Relaxed structures from a DFT study of the reaction H2O* → OH* + H* on Ir(211) precovered with 9.1 O per nm²

They can include metastable forms and reference structures, such as a clean host or a free molecule. Learned potentials proposed many of the starting structures, and made any amorphous part.

A slab (Ir72O10), relaxed in rev-vdW-DF2 with the first 36 atoms held:
82
Lattice="10.5678 0 0 -2.1136 10.3543 0 0 0 25" pbc="T T F"
Ir 9.511 0.863 6
Ir 7.397 2.589 6
Ir 5.284 4.314 6
Ir 3.17 6.04 6
Ir 1.057 7.766 6
Ir -1.057 9.492 6
Ir 3.523 0 6.788
Ir 1.409 1.726 6.788
Ir -0.705 3.451 6.788
Ir 7.75 5.177 6.788
Ir 5.636 6.903 6.788
Ir 3.523 8.629 6.788
Ir 5.988 0.863 7.575
Ir 3.875 2.589 7.575
Ir 1.761 4.314 7.575
Ir -0.352 6.04 7.575
Ir 8.102 7.766 7.575
Ir 5.988 9.492 7.575
Ir 0 0 8.363
Ir 8.454 1.726 8.363
Ir 6.341 3.451 8.363
Ir 4.227 5.177 8.363
Ir 2.114 6.903 8.363
Ir 0 8.629 8.363
Ir 2.466 0.863 9.151
Ir 0.352 2.589 9.151
Ir 8.806 4.314 9.151
Ir 6.693 6.04 9.151
Ir 4.579 7.766 9.151
Ir 2.466 9.492 9.151
Ir 7.045 0 9.938
Ir 4.932 1.726 9.938
Ir 2.818 3.451 9.938
Ir 0.705 5.177 9.938
Ir -1.409 6.903 9.938
Ir 7.045 8.629 9.938
Ir 9.506 0.85 10.689
Ir 7.383 2.588 10.704
Ir 5.273 4.299 10.727
Ir 3.145 6.026 10.724
Ir 1.048 7.753 10.697
Ir -1.059 9.465 10.72
Ir 7.75 5.187 11.438
Ir 5.634 6.894 11.449
Ir 1.408 1.696 11.484
Ir 9.846 3.425 11.477
Ir 3.496 8.625 11.52
Ir 1.394 10.342 11.477
Ir 5.998 0.883 12.295
Ir 3.882 2.606 12.277
Ir 1.769 4.319 12.294
Ir -0.368 6.009 12.294
Ir 8.1 7.751 12.302
Ir 5.987 9.498 12.283
Ir 0.015 0.006 13.087
Ir 8.485 1.699 13.061
Ir 2.105 6.831 13.112
Ir -0.08 8.623 13.139
Ir 6.322 3.403 13.163
Ir 4.192 5.176 13.155
Ir 0.345 2.563 13.763
Ir 8.799 4.283 13.769
Ir 4.624 7.801 13.792
Ir 2.393 0.862 13.857
Ir 6.684 6.031 13.879
Ir 2.581 9.579 13.933
O 1.367 8.083 14.506
Ir 4.894 1.795 14.653
Ir 2.745 3.474 14.666
Ir 0.632 5.089 14.674
Ir 9.11 6.909 14.678
Ir 7.148 8.704 14.669
Ir 5.052 10.348 14.651
O 7.101 4.249 14.867
O 4.866 6.111 14.877
O 3.607 0.262 15.342
O 6.357 1.249 15.842
O 4.16 3.061 15.906
O 1.839 4.479 16.046
O -0.28 6.145 16.003
O 6.285 9.818 16.01
O 8.286 7.986 16.05
